DFT results

Formula	Symmetry	System	Theory	Remark	Result
Fe3InSn2	P6/mmm	-	MACE-MPA-0 (machine-learned potential)	not the ground state	GH 45.21 GPa; VRH Young's modulus 116.6 GPa; elastic stiffness coefficient c11 160.9 GPa; elastic stiffness coefficient c12 79.34 GPa; elastic stiffness coefficient c13 45.16 GPa; elastic stiffness coefficient c33 171.5 GPa
S4Sn3Te4Zr	C2, No. 5	-	MACE-MPA-0 (machine-learned potential)	-	GH 12.94 GPa; VRH Young's modulus 33.07 GPa; Hill-averaged Poisson ratio 0.278; aggregate compressional wave velocity VP 2.873 km s⁻¹; speed of sound (shear waves, polycrystal) 1.593 km s⁻¹; θD from the mean sound velocity 171.1 K
Al2OSr6	Fm-3m, No. 225	-	MACE-MPA-0 (machine-learned potential)	-	GH 17.54 GPa; VRH Young's modulus 42.57 GPa; elastic stiffness coefficient c11 39.92 GPa; elastic stiffness coefficient c12 17.13 GPa; elastic stiffness coefficient c44 23.43 GPa; Hill-averaged Poisson ratio 0.213
Cr4GaSe4Te4	F-43m, No. 216	-	SevenNet-0 (machine-learned potential)	-	GH 12.91 GPa; VRH Young's modulus 34.74 GPa; elastic stiffness coefficient c11 48.08 GPa; elastic stiffness coefficient c12 32.20 GPa; elastic stiffness coefficient c44 17.87 GPa; Hill-averaged Poisson ratio 0.346
La2Ni3Pt	R-3m, No. 166	on the lattice of Ca2PtNi3	MACE-MPA-0 (machine-learned potential)	-	GH 41.80 GPa; VRH Young's modulus 115.0 GPa; elastic stiffness coefficient c11 226.7 GPa; elastic stiffness coefficient c12 132.0 GPa; elastic stiffness coefficient c13 117.6 GPa; elastic stiffness coefficient c33 205.0 GPa
BrSbSe	P63mc, No. 186	-	rev-vdW-DF2	-	GH 13.18 GPa; VRH Young's modulus 33.42 GPa; elastic stiffness coefficient c11 55.54 GPa; elastic stiffness coefficient c12 21.76 GPa; elastic stiffness coefficient c13 12.25 GPa
CdHgTe4Zn2	Cm, No. 8	-	PET-OMat-S (machine-learned potential)	-	GH 16.13 GPa; VRH Young's modulus 42.31 GPa; Hill-averaged Poisson ratio 0.311; aggregate compressional wave velocity VP 3.134 km s⁻¹; speed of sound (shear waves, polycrystal) 1.640 km s⁻¹; θD from the mean sound velocity 170.2 K
Ru7V	P-6m2, No. 187	-	SevenNet-l3i5 (machine-learned potential)	-	GH 80.18 GPa; VRH Young's modulus 221.7 GPa; elastic stiffness coefficient c11 428.9 GPa; elastic stiffness coefficient c12 265.5 GPa; elastic stiffness coefficient c13 238.9 GPa; elastic stiffness coefficient c33 481.4 GPa